Relaxed structures from a DFT study of interstitial H near the interface of amorphous HfO2 on monolayer WS2

They can include metastable forms and reference structures, such as a clean host or a free molecule. Learned potentials proposed many of the starting structures, and made any amorphous part.

A periodic cell (H17Hf92O192S64W32, charge +1), relaxed in HSE06+D3(BJ):
397
Lattice="12.6809 10.9819 0 -12.6808 10.9819 0 0 0 19.6542" pbc="T T T"
S 1.34 1.392 1.54
S -3.408 4.122 1.529
S -0.236 4.125 1.534
S -5.015 6.88 1.511
S -1.825 6.866 1.501
S 1.347 6.876 1.525
S 7.665 6.882 1.517
S -9.749 9.641 1.53
S -6.6 9.638 1.544
S -3.417 9.645 1.528
S -0.228 9.636 1.499
S 2.934 9.639 1.531
S 9.265 9.647 1.532
S -8.188 12.379 1.542
S -5.018 12.375 1.519
S -1.825 12.38 1.541
S 1.341 12.373 1.535
S 4.496 12.377 1.542
S 7.664 12.373 1.523
S 10.857 12.38 1.549
S -6.603 15.117 1.532
S -3.41 15.107 1.529
S -0.237 15.109 1.529
S 6.08 15.115 1.529
S -1.827 17.851 1.504
S 1.347 17.859 1.523
S -0.231 20.62 1.503
S 2.917 4.132 1.56
S 4.488 6.897 1.56
S 6.082 9.637 1.55
S 2.918 15.113 1.556
S 4.488 17.878 1.553
W -1.814 8.705 3.039
W -1.814 19.688 3.045
W -0.242 0.466 3.084
W -1.826 3.229 3.094
W 1.335 3.215 3.106
W -6.591 5.969 3.075
W -3.424 5.967 3.055
W -0.242 5.964 3.07
W 2.92 5.966 3.099
W 6.089 5.969 3.081
W -8.176 8.721 3.094
W -5.013 8.707 3.064
W 1.343 8.71 3.065
W 4.505 8.721 3.099
W 7.67 8.708 3.07
W -0.242 11.447 3.078
W -9.765 11.461 3.097
W -6.596 11.463 3.087
W -3.43 11.467 3.07
W 2.916 11.461 3.096
W 6.085 11.463 3.091
W 9.252 11.468 3.076
W -8.175 14.204 3.098
W -5.009 14.206 3.069
W -1.826 14.211 3.088
W 1.335 14.198 3.1
W 4.507 14.203 3.096
W 7.673 14.206 3.07
W -3.424 16.95 3.059
W -0.242 16.947 3.068
W 2.92 16.949 3.094
W 1.343 19.692 3.064
S 1.321 1.376 4.642
S -3.426 4.15 4.624
S -0.247 4.154 4.641
S -5 6.885 4.614
S -1.844 6.882 4.592
S 1.334 6.887 4.632
S 4.513 6.883 4.643
S 7.682 6.884 4.619
S -9.768 9.622 4.637
S -6.58 9.627 4.64
S -3.408 9.603 4.574
S -0.241 9.604 4.599
S 2.911 9.624 4.639
S 6.101 9.629 4.645
S 9.274 9.604 4.582
S -8.176 12.373 4.648
S -5.011 12.382 4.628
S -1.847 12.366 4.624
S 1.319 12.359 4.637
S 4.503 12.374 4.648
S 7.67 12.384 4.632
S 10.833 12.366 4.633
S -6.58 15.125 4.631
S -3.425 15.129 4.623
S -0.247 15.135 4.636
S 6.1 15.127 4.629
S -1.841 17.863 4.596
S 1.335 17.868 4.63
S 4.515 17.866 4.636
S -0.239 20.585 4.603
S 2.928 4.138 4.656
S 2.928 15.121 4.651
H -3.651 10.117 6.681
H 9.026 10.084 6.711
H -1.407 7.426 6.947
H -1.42 18.439 6.974
H -3.693 14.393 7.146
H -3.676 3.381 7.157
O 11.866 10.639 7.307
O -0.799 10.66 7.276
O -10.222 13.001 7.259
O 2.48 13.03 7.251
O -0.647 2.552 7.375
H 6.253 5.429 7.425
O -0.552 7.51 7.376
O -3.544 10.79 7.358
O 9.126 10.757 7.388
O -0.642 13.569 7.357
O -0.561 18.512 7.399
O 6.687 6.288 7.546
Hf -1.965 12.177 7.548
H 6.3 16.399 7.453
O 1.569 4.746 7.642
O -5.944 6.275 7.563
Hf 10.693 12.164 7.579
O 1.567 15.755 7.629
O 3.649 17.584 7.619
O 3.602 6.611 7.662
O -8.383 9.786 7.828
O 4.283 9.791 7.846
O -7.388 14.866 7.81
O 5.318 14.855 7.824
O -3.762 13.814 7.919
O 8.942 13.773 7.921
O -10.785 9.75 7.987
O 1.884 9.777 7.976
Hf 3.562 4.726 8.307
O -1.683 4.991 8.35
Hf -9.606 11.485 8.332
Hf 3.072 11.499 8.334
O -7.534 12.075 8.262
O 5.152 12.065 8.286
Hf 3.582 15.705 8.282
Hf 1.018 2.841 8.373
Hf -0.05 9.285 8.421
Hf 1.027 13.845 8.352
O -1.711 16.007 8.361
Hf -0.036 20.268 8.438
O -5.127 8.987 8.483
O 7.535 8.959 8.531
Hf 0.086 5.819 8.586
Hf -9.408 8.196 8.623
Hf 3.222 8.222 8.647
Hf 0.077 16.802 8.581
Hf -6.123 13.583 8.666
Hf 6.569 13.561 8.689
Hf -6.71 10.226 8.839
Hf 5.951 10.203 8.873
O 1.264 7.52 9.082
O 1.316 18.452 9.06
O -5.203 11.668 9.249
O 1.023 1.088 9.326
Hf 7.141 7.019 9.263
Hf -5.473 7.062 9.253
O 7.477 11.643 9.291
O 1.037 12.106 9.312
O -3.582 6.419 9.441
O -1.992 8.842 9.421
Hf 9.067 10.047 9.445
Hf -3.589 10.062 9.411
O -2.233 11.706 9.446
O 10.43 11.692 9.477
O -3.615 17.426 9.456
O -1.999 19.825 9.483
O 2.939 3.202 9.617
Hf -3.071 4.396 9.617
O -7.387 8.061 9.574
O 5.264 8.067 9.583
O 2.94 14.207 9.603
O 7.494 15.325 9.586
O -5.235 15.392 9.573
Hf -3.106 15.367 9.607
O 0.546 4.253 9.921
O 0.538 15.266 9.905
O 3.675 5.539 10.197
O 3.709 16.535 10.166
O -9.525 11.15 10.338
O 3.15 11.163 10.339
O 0.428 9.71 10.376
O 0.465 20.635 10.403
O -0.506 6.541 10.469
O -6.75 13.524 10.532
O -0.516 17.579 10.503
O -1.591 3.177 10.621
O 5.938 13.512 10.559
O -1.596 14.186 10.589
O 3.033 8.292 10.771
O 5.772 10.545 10.806
O -6.895 10.562 10.773
O 3.075 19.244 10.759
O -4.242 8.539 10.857
O 8.428 8.528 10.913
Hf -2.534 18.292 10.94
Hf -2.482 7.345 10.951
O -4.15 13.637 11.015
O -6.158 6.208 11.078
O 6.451 6.214 11.103
O 8.532 13.598 11.088
Hf 0.998 18.862 11.149
Hf 0.858 7.943 11.198
Hf -11.499 11.5 11.218
Hf 1.157 11.513 11.203
Hf -8.023 6.947 11.308
Hf 4.58 6.979 11.322
O -3.824 10.931 11.316
Hf -2.393 12.56 11.326
O -2.44 5.335 11.39
O 8.862 10.91 11.363
Hf -5.594 12.051 11.433
Hf 10.283 12.537 11.365
O -2.465 16.31 11.371
Hf 2.924 3.994 11.479
Hf 7.073 12.031 11.471
Hf 2.953 14.988 11.463
Hf -5.866 15.142 11.572
Hf 6.862 15.127 11.579
Hf -0.51 15.685 11.643
Hf -0.504 4.668 11.661
Hf -8.623 10.191 11.872
Hf 4.019 10.199 11.885
O 1.486 5.42 11.997
O 1.519 16.436 11.962
H -1.106 20.358 12.015
O 1.758 2.295 12.126
O -1.059 8.258 12.141
O 1.793 13.298 12.106
O -0.671 0.647 12.209
O -0.652 11.77 12.207
O -1.036 19.406 12.153
O 4.863 4.231 12.315
O 4.897 15.27 12.291
O -7.432 8.594 12.484
O 5.179 8.595 12.522
O -10.579 10.237 12.508
O 2.062 10.259 12.514
Hf -4.425 9.303 12.769
Hf 8.274 9.293 12.819
O -3.41 7.404 13.007
O -8.117 11.629 13.037
O -5.825 13.418 13.049
O -3.368 18.375 13.038
O 1.491 18.871 13.038
O -4.485 4.679 13.072
O 1.504 7.895 13.055
O 4.57 11.629 13.052
O 6.85 13.418 13.087
O -4.515 15.676 13.05
O 3.735 6.533 13.158
O -5.553 10.879 13.186
O 7.14 10.87 13.229
O 3.77 17.559 13.152
O -2.89 12.695 13.3
O -0.388 3.581 13.4
O 9.832 12.676 13.354
O -0.379 14.591 13.362
O -2.735 9.845 13.53
O -0.606 17.167 13.531
O 9.983 9.807 13.579
O 2.761 4.03 13.71
O -0.496 6.163 13.7
O 2.805 15.021 13.683
Hf 1.762 6.085 14.014
Hf 1.848 17.077 13.989
Hf -1.635 7.967 14.069
Hf -1.512 11.367 14.14
Hf 1.33 13.6 14.141
Hf 1.31 2.612 14.175
O -6.649 5.978 14.209
O 5.999 5.963 14.215
Hf 11.187 11.354 14.209
Hf -1.647 18.905 14.238
Hf -7.63 7.777 14.347
Hf -4.159 14.018 14.292
Hf 8.541 14.007 14.322
Hf -4.616 6.299 14.424
Hf 4.989 7.742 14.363
O -5.485 8.33 14.412
O 7.172 8.314 14.414
Hf 1.594 9.469 14.406
Hf -4.653 17.271 14.419
Hf 1.628 20.44 14.39
Hf 4.618 4.482 14.465
O -0.44 9.616 14.545
Hf -6.775 11.894 14.457
Hf 5.901 11.89 14.481
Hf 4.666 15.46 14.46
O -0.414 20.555 14.596
O -11.001 11.533 14.682
O 1.697 11.551 14.686
O -9.09 9.144 14.836
O 3.546 9.117 14.867
Hf -1.124 15.796 15.096
Hf -1.123 4.801 15.227
O -2.673 6.211 15.167
O -7.901 13.495 15.152
O 4.786 13.5 15.163
O -2.742 17.131 15.189
O -0.243 12.793 15.342
O 0.933 15.607 15.284
O -0.256 1.759 15.39
O 0.931 4.566 15.361
O 1.321 7.557 15.399
O -2.49 14.293 15.43
O 1.47 18.529 15.37
O -2.495 3.283 15.501
O -4.861 4.55 15.539
O 3.427 5.864 15.489
O -4.901 15.519 15.53
O 3.461 16.805 15.479
O -5.159 12.791 15.551
O 7.525 12.782 15.578
O -6.949 10.319 15.683
O 5.699 10.319 15.706
O -2.49 11.563 15.816
O -2.732 8.74 15.897
O 9.9 8.704 15.94
O 10.165 11.505 15.86
O 2.248 2.595 16.137
O 2.253 13.621 16.107
O -0.733 17.767 16.149
O -7.429 7.824 16.376
O 5.222 7.823 16.388
O -0.698 6.52 16.512
O 7.826 6.947 16.514
O -4.826 6.957 16.504
Hf -5.593 8.925 16.612
Hf 7.045 8.907 16.617
O -7.421 15.504 16.615
O 5.298 15.506 16.62
O -11.023 9.68 16.651
O 1.636 9.709 16.657
Hf -11.401 11.708 16.74
Hf 1.271 11.749 16.723
Hf -8.767 9.524 16.861
Hf 3.876 9.537 16.873
Hf -1.47 13.143 17.021
Hf -1.463 2.087 17.083
Hf -2.504 7.152 17.145
Hf -8.453 13.451 17.117
Hf 4.223 13.483 17.121
O -0.871 15.201 17.106
O -0.855 4.069 17.203
O 8.057 10.521 17.229
O -4.588 10.553 17.186
Hf -2.521 18.078 17.159
Hf 0.828 18.758 17.214
Hf 1.218 3.986 17.33
Hf 0.828 7.745 17.275
O -9.343 11.522 17.311
O 3.323 11.559 17.317
Hf 1.211 15.029 17.262
Hf -5.508 16.068 17.35
Hf -5.464 5.087 17.36
Hf -2.409 10.229 17.359
Hf 10.234 10.191 17.418
O 12.061 11.087 17.443
O -0.613 11.175 17.417
Hf 3.782 6.001 17.468
Hf 7.73 12.546 17.549
Hf -4.942 12.563 17.522
Hf 3.814 17.001 17.451
O 3.039 7.935 17.815
O 1.576 16.963 17.816
O 3.081 18.914 17.816
O 1.636 5.93 17.872
O -1.061 8.512 17.94
O -6.887 12.568 17.935
O 5.786 12.603 17.947
O 0.543 2.202 18.038
O 0.5 13.286 17.985
O 3.22 15.04 18.043
O -1.066 19.366 17.992
O 3.238 4.003 18.067
O 5.625 9.441 18.175
O -7.02 9.469 18.156
O 9.739 12.239 18.233
O -2.934 12.325 18.181
O -4.881 14.441 18.164
O 7.85 14.43 18.157
O -3.509 5.688 18.255
O 8.984 8.505 18.303
O -3.702 8.551 18.28
O -3.542 16.649 18.274
O -7.013 6.092 18.533
O 5.642 6.088 18.542
H -6.841 10.34 18.531
H 5.824 10.287 18.589
H -3.128 4.913 18.675
H -3.205 15.86 18.705
H -6.855 6.844 19.107
H 5.803 6.854 19.097
H 8.875 8.34 19.241
H -3.816 8.444 19.225

A periodic cell (H17Hf92O192S64W32, net moment 1 μB), relaxed in HSE06+D3(BJ):
397
Lattice="12.6809 10.9819 0 -12.6808 10.9819 0 0 0 19.6542" pbc="T T T"
S 1.29 1.335 1.538
S -3.461 4.074 1.526
S -0.287 4.074 1.528
S -5.065 6.831 1.518
S -1.878 6.819 1.507
S 1.292 6.825 1.523
S 4.435 6.839 1.549
S 7.616 6.827 1.512
S -9.8 9.585 1.533
S -3.47 9.592 1.546
S -0.285 9.584 1.509
S 2.877 9.585 1.53
S 6.028 9.579 1.542
S 9.21 9.586 1.533
S -8.237 12.32 1.542
S -5.066 12.318 1.526
S 1.286 12.317 1.54
S 4.441 12.322 1.538
S 7.613 12.319 1.516
S 10.806 12.325 1.542
S -6.653 15.06 1.526
S -3.46 15.052 1.528
S -0.289 15.054 1.531
S 6.027 15.063 1.525
S -1.877 17.797 1.503
S 1.294 17.807 1.524
S -0.282 20.564 1.503
S 2.864 4.075 1.553
S -6.65 9.581 1.552
S -1.877 12.324 1.552
S 2.863 15.058 1.554
S 4.437 17.822 1.553
W -1.866 19.633 3.044
W -0.292 0.411 3.081
W -1.878 3.178 3.086
W 1.283 3.16 3.1
W -6.643 5.914 3.076
W -3.475 5.915 3.059
W -0.294 5.911 3.069
W 2.867 5.911 3.091
W 6.037 5.913 3.073
W -8.229 8.664 3.098
W -5.066 8.653 3.078
W -1.866 8.652 3.053
W 1.29 8.656 3.068
W 4.452 8.664 3.093
W 7.614 8.652 3.067
W -9.817 11.406 3.098
W -6.648 11.408 3.092
W -3.481 11.415 3.083
W -0.294 11.394 3.088
W 2.863 11.406 3.096
W 6.033 11.407 3.083
W 9.199 11.413 3.07
W -8.227 14.148 3.093
W 1.283 14.142 3.103
W 4.454 14.148 3.092
W -5.06 14.152 3.069
W -1.878 14.159 3.092
W 7.62 14.152 3.064
W -3.475 16.896 3.057
W -0.294 16.893 3.069
W 2.867 16.893 3.093
W 1.29 19.638 3.067
S 1.269 1.323 4.642
S -3.478 4.093 4.619
S -0.298 4.099 4.635
S 2.876 4.084 4.649
S -5.053 6.825 4.62
S -1.893 6.824 4.601
S 1.285 6.83 4.63
S 4.462 6.827 4.634
S 7.627 6.828 4.615
S 9.219 9.549 4.577
S -9.821 9.567 4.641
S -6.636 9.573 4.648
S -3.461 9.55 4.59
S -0.29 9.552 4.609
S 2.862 9.567 4.638
S 6.046 9.573 4.639
S -8.229 12.321 4.649
S -5.065 12.332 4.635
S -1.896 12.318 4.634
S 1.272 12.306 4.643
S 4.454 12.319 4.644
S 7.617 12.328 4.624
S 10.782 12.316 4.621
S -6.634 15.072 4.626
S -3.478 15.078 4.623
S -0.297 15.083 4.638
S 2.877 15.065 4.65
S 6.048 15.068 4.625
S -1.894 17.809 4.597
S 1.284 17.813 4.63
S 4.461 17.807 4.639
S -0.293 20.534 4.603
H -3.664 10.111 6.699
H 8.991 10.1 6.68
H -1.426 7.462 6.98
H -1.424 18.437 6.98
H -3.733 3.432 7.132
O -10.229 13.006 7.248
O 2.455 13.023 7.234
H -3.69 14.398 7.162
O -0.809 10.668 7.284
O 11.88 10.68 7.277
O 9.12 10.777 7.347
O -0.654 13.567 7.347
O -0.648 2.582 7.356
O -0.553 7.543 7.371
O -3.555 10.789 7.369
H 6.269 16.44 7.443
O -0.552 18.519 7.374
Hf 10.691 12.187 7.519
H -6.389 16.422 7.463
O 1.581 4.775 7.624
O -5.98 6.318 7.554
O 6.718 6.305 7.571
O 3.612 6.648 7.635
Hf -1.982 12.184 7.564
O 1.581 15.758 7.633
O 3.619 17.611 7.678
O 4.285 9.814 7.831
O -7.366 14.887 7.812
O 5.301 14.883 7.809
O -8.391 9.815 7.858
O -3.758 13.808 7.925
O 8.896 13.836 7.906
O -10.788 9.799 7.976
O 1.889 9.792 7.98
Hf 3.582 4.762 8.289
O -1.691 5.037 8.322
Hf 3.074 11.521 8.332
O -7.532 12.093 8.294
O 5.144 12.098 8.265
Hf 1.014 13.85 8.348
Hf 3.575 15.722 8.317
Hf 1.021 2.864 8.357
Hf -0.043 9.307 8.431
Hf -9.614 11.518 8.368
O -1.695 16.013 8.351
Hf -0.039 20.293 8.422
O -5.142 8.988 8.517
O 7.546 8.99 8.506
Hf 0.091 5.842 8.563
Hf 3.238 8.241 8.648
Hf 0.089 16.822 8.583
Hf -9.443 8.242 8.655
Hf -6.116 13.592 8.683
Hf 6.561 13.6 8.681
Hf 5.959 10.234 8.845
Hf -6.723 10.229 8.88
O 1.28 7.528 9.075
O 1.28 18.52 9.076
Hf -5.504 7.042 9.275
Hf 7.191 7.06 9.277
O -5.205 11.671 9.276
O 7.461 11.68 9.255
O 1.019 12.113 9.318
O 1.053 1.159 9.366
O -3.585 6.468 9.43
O -1.991 8.865 9.43
Hf -3.604 10.068 9.428
Hf 9.082 10.071 9.413
O 10.388 11.738 9.404
O -1.98 19.851 9.425
O -2.241 11.714 9.46
O -3.584 17.436 9.459
O 2.961 3.254 9.59
Hf -3.091 4.447 9.583
O -7.399 8.082 9.596
O 5.282 8.094 9.579
O 2.938 14.191 9.605
O -5.205 15.389 9.586
Hf -3.077 15.41 9.626
O 7.454 15.426 9.571
O 0.545 4.282 9.898
O 0.526 15.248 9.885
O 3.701 5.59 10.171
O 3.73 16.503 10.212
O 3.144 11.176 10.336
O -0.505 6.558 10.45
O 0.444 9.703 10.388
O -9.534 11.162 10.372
O 0.468 20.707 10.361
O -6.741 13.542 10.55
O 5.912 13.554 10.542
O -0.467 17.541 10.476
O -1.618 3.234 10.57
O -1.594 14.19 10.61
O 3.049 8.309 10.775
O -6.907 10.572 10.813
O 5.762 10.572 10.773
O 3.053 19.268 10.778
O -4.239 8.554 10.882
O 8.47 8.564 10.883
Hf -2.476 7.375 10.951
O 8.477 13.663 11.022
Hf -2.455 18.354 10.954
O -6.191 6.237 11.124
O 6.488 6.243 11.101
O -4.145 13.639 11.05
Hf 0.881 7.929 11.196
Hf 1.156 11.512 11.207
Hf 0.887 18.959 11.188
Hf 4.617 7.004 11.316
O -3.824 10.94 11.337
O 8.827 10.959 11.317
Hf -11.548 11.537 11.274
Hf -2.393 12.563 11.342
Hf 10.234 12.584 11.283
Hf 4.611 17.961 11.324
O -2.442 5.369 11.376
Hf 7.04 12.058 11.448
O -2.414 16.347 11.39
Hf 2.95 4.041 11.457
Hf -5.595 12.064 11.454
Hf 2.997 14.932 11.493
Hf -0.507 4.693 11.622
Hf -5.834 15.161 11.578
Hf 6.864 15.155 11.582
Hf -0.476 15.658 11.65
Hf -8.659 10.2 11.895
Hf 4.027 10.22 11.876
O -0.784 0.677 11.989
O 1.496 5.469 11.971
O 1.543 16.322 11.993
O 1.806 2.374 12.082
O -1.04 8.263 12.14
O 1.813 13.269 12.131
O -1.011 19.256 12.14
O -0.649 11.764 12.215
O 4.893 4.283 12.3
O 4.92 15.212 12.344
O -7.473 8.601 12.523
O 5.211 8.632 12.505
O -10.638 10.204 12.543
O 2.083 10.279 12.527
Hf -4.413 9.317 12.788
Hf 8.33 9.347 12.791
O -3.393 7.419 13.019
O 4.614 11.666 13.013
O -3.368 18.412 13.018
O 1.559 18.795 13.044
O -4.466 4.697 13.071
O 1.529 7.914 13.053
O -8.138 11.622 13.078
O -5.821 13.435 13.069
O 6.888 13.429 13.076
O -4.484 15.689 13.057
O 3.781 6.575 13.17
O -5.55 10.889 13.206
O 7.152 10.886 13.202
O 3.803 17.494 13.183
O -2.873 12.699 13.322
O 9.869 12.744 13.291
O -0.377 3.619 13.386
O -0.355 14.567 13.388
O -2.72 9.853 13.544
O 10.032 9.876 13.518
O 2.799 4.09 13.679
O -0.47 6.192 13.709
O 2.823 14.983 13.725
O -0.459 17.14 13.679
Hf 1.801 6.112 14.005
H -11.411 11.536 14.009
Hf 1.82 16.989 14
Hf 1.314 2.706 14.137
Hf -1.614 7.979 14.069
Hf 11.319 11.426 14.06
Hf -1.596 18.965 14.066
O 6.046 5.996 14.223
Hf -1.497 11.373 14.157
Hf 1.346 13.574 14.171
O -6.615 5.955 14.256
Hf -4.133 14.03 14.303
Hf 8.582 14.016 14.296
Hf -4.587 6.302 14.431
Hf -7.613 7.738 14.364
Hf 5.056 7.79 14.351
O -5.476 8.329 14.419
O 7.219 8.346 14.412
Hf 1.618 9.471 14.413
Hf -4.594 17.302 14.418
Hf 1.651 20.275 14.434
Hf 4.656 4.518 14.458
O -0.415 9.623 14.547
Hf -6.773 11.901 14.471
Hf 5.933 11.897 14.466
Hf 4.679 15.452 14.483
O -0.352 20.609 14.538
O 1.743 11.534 14.713
O -10.718 11.437 14.761
O -9.077 9.072 14.886
O 3.567 9.105 14.869
O -7.871 13.527 15.15
Hf -1.093 4.829 15.226
O -2.643 6.225 15.173
O 4.814 13.486 15.178
Hf -1.09 15.775 15.191
O -2.647 17.18 15.154
O 0.961 4.583 15.342
O 0.966 15.525 15.346
O -0.105 1.708 15.412
O 1.341 7.554 15.406
O -0.216 12.746 15.372
O 1.389 18.455 15.412
O -2.425 3.276 15.468
O 3.445 5.851 15.501
O -2.474 14.275 15.473
O -4.836 15.551 15.533
O 3.465 16.788 15.516
O -4.788 4.552 15.553
O -5.141 12.801 15.557
O 7.561 12.798 15.553
O -6.951 10.327 15.7
O 5.717 10.309 15.665
O -2.478 11.544 15.838
O 10.307 11.528 15.777
O -2.695 8.736 15.91
O 10.023 8.712 15.866
O 2.292 2.598 16.127
O 2.291 13.575 16.147
O -7.399 7.82 16.397
O 5.261 7.826 16.39
O -0.67 6.505 16.537
O -4.795 6.965 16.516
O 7.883 6.973 16.499
O -0.659 17.497 16.478
Hf -5.587 8.924 16.612
Hf 7.086 8.926 16.601
O -7.367 15.528 16.613
O 5.334 15.49 16.635
O -11.015 9.643 16.679
O 1.664 9.681 16.676
Hf -11.364 11.707 16.806
Hf 1.306 11.713 16.754
Hf -8.754 9.503 16.889
Hf 3.91 9.516 16.875
Hf -1.414 2.081 17.041
O 8.126 10.545 17.11
Hf -1.437 13.084 17.058
Hf 4.26 13.432 17.135
Hf -8.423 13.457 17.11
Hf -2.468 18.11 17.129
O -0.798 4.054 17.183
Hf -2.477 7.145 17.157
O -4.579 10.544 17.194
O -0.822 15.06 17.177
Hf 1.272 3.986 17.317
Hf 0.857 7.73 17.287
Hf 10.307 10.202 17.306
O -9.314 11.515 17.347
O 3.361 11.519 17.345
Hf 1.253 14.964 17.322
Hf -5.452 16.083 17.348
Hf 0.859 18.685 17.294
Hf -5.439 5.086 17.357
Hf -2.396 10.206 17.378
O -0.593 11.132 17.444
Hf 3.834 6.002 17.468
O 12.113 11.124 17.486
Hf -4.912 12.563 17.522
Hf 7.777 12.553 17.518
Hf 3.838 16.953 17.484
O 3.085 7.926 17.835
O 3.102 18.88 17.835
O 1.68 5.923 17.877
O 5.834 12.535 17.944
O -6.856 12.573 17.935
O 1.669 16.89 17.904
O -1.021 19.442 17.949
O -1.033 8.486 17.965
O 0.578 13.204 18.048
O 0.627 2.217 18.072
O 3.292 4.006 18.069
O 3.286 14.973 18.081
O -7.003 9.47 18.174
O 5.675 9.509 18.151
O -2.92 12.287 18.214
O 9.77 12.268 18.168
O -4.842 14.446 18.158
O 7.843 14.427 18.17
O -3.485 16.665 18.25
O -3.475 5.669 18.257
O -3.669 8.544 18.299
O 9.023 8.558 18.251
O 5.699 6.101 18.546
H -6.824 10.351 18.526
H 5.835 10.408 18.471
O -6.978 6.089 18.552
H -3.099 4.887 18.667
H -3.119 15.876 18.655
H -6.818 6.87 19.085
H 5.863 6.861 19.108
H -3.773 8.451 19.246
H 8.946 8.486 19.204
